Calculated properties

| compound | case | theory | remark | result |
|---|---|---|---|---|
| adsorbate-free Si(100) with buckled Si-Si dimers in a p(2×2) arrangement | F atom (bonded to C; one of 6 alike) of intact adsorbed hexafluoroacetylacetone (enol), coverage 0.85 per nm² | HSE06 ΔSCF on r2SCAN+rVV10 geometries | not checked against measurements | core-level shift (CLS) of F 1s with respect to F bound to C and 1.34 Å from its heavy neighbour in the free hexafluoroacetylacetone molecule -1.42 eV |
| the reaction Al(C2H5)Cl* → AlCl* + C2H5* on Al/Ir-terminated IrAl(110) | - | optB88-vdW//rev-vdW-DF2 | the same calculation in rev-vdW-DF2 missed its lab check | forward activation barrier from the adsorbed reactant 0.67 eV |